DFT results

Compound, Symmetry, Method, Result
MgYSe2, R3m, r2SCAN, average Bader volume per Y atom 19.0 Å³; average Bader volume per Mg atom 6.0 Å³; average Bader volume per Se atom 32.7 Å³
bismuth pentafluoride (BiF5), I4/m, r2SCAN+rVV10, average Bader volume per Bi atom 11.7 Å³; average Bader volume per F atom 14.5 Å³
chernovite-(Y) (yttrium arsenate), -, r2SCAN, average Bader volume per Y atom 11.9 Å³; average Bader volume per As atom 7.6 Å³; average Bader volume per O atom 14.8 Å³
ThMnCsS3, Cmcm, r2SCAN+rVV10, average Bader volume per Cs atom 37.1 Å³; average Bader volume per Mn atom 13.8 Å³; average Bader volume per Th atom 21.4 Å³; average Bader volume per S atom 32.0 Å³
K3Mn2USe6, C2/m, r2SCAN+rVV10, average Bader volume per K atom 21.0 Å³; average Bader volume per Mn atom 13.0 Å³; average Bader volume per U atom 19.7 Å³; average Bader volume per Se atom 34.4 Å³
Ga2RuTi2, P4/mbm, r2SCAN, average Bader volume per Ti atom 10.4 Å³; average Bader volume per Ru atom 21.2 Å³; average Bader volume per Ga atom 16.6 Å³
LaMgNi, P-62m, r2SCAN, average Bader volume per La atom 25.2 Å³; average Bader volume per Mg atom 9.4 Å³; average Bader volume per Ni atom 32.1 Å³
Ga3Pt4PdSr2, P-4m2, r2SCAN, average Bader volume per Sr atom 17.4 Å³; average Bader volume per Pd atom 19.2 Å³; average Bader volume per Pt atom 24.3 Å³; average Bader volume per Ga atom 14.6 Å³
Ti3Sb, Pmmn, r2SCAN, average Bader volume per Ti atom 14.3 Å³; average Bader volume per Sb atom 28.3 Å³
GaZnSm, P63/mmc, r2SCAN, average Bader volume per Sm atom 19.9 Å³; average Bader volume per Zn atom 19.4 Å³; average Bader volume per Ga atom 23.9 Å³
C4H2N3O4Rb, P21/c, r2SCAN+rVV10, average Bader volume per Rb atom 26.0 Å³; average Bader volume per C atom 6.3 Å³; average Bader volume per O atom 16.1 Å³; average Bader volume per N atom 12.6 Å³; average Bader volume per H atom 1.6 Å³
ZnRh2Mg, Fm-3m, r2SCAN, average Bader volume per Mg atom 4.9 Å³; average Bader volume per Rh atom 19.6 Å³; average Bader volume per Zn atom 11.6 Å³
AlNi4Mn3, I4/mmm, r2SCAN, average Bader volume per Mn atom 11.0 Å³; average Bader volume per Ni atom 14.5 Å³; average Bader volume per Al atom 6.6 Å³
SnAg3Te3, R-3, r2SCAN+rVV10, average Bader volume per Ag atom 21.2 Å³; average Bader volume per Sn atom 23.0 Å³; average Bader volume per Te atom 34.0 Å³
MnCd5Br12, C2/m, r2SCAN+U+rVV10, average Bader volume per Cd atom 16.8 Å³; average Bader volume per Mn atom 12.3 Å³; average Bader volume per Br atom 34.5 Å³
RhSr2H5, I4mm, r2SCAN, average Bader volume per Sr atom 19.4 Å³; average Bader volume per Rh atom 24.0 Å³; average Bader volume per H atom 9.5 Å³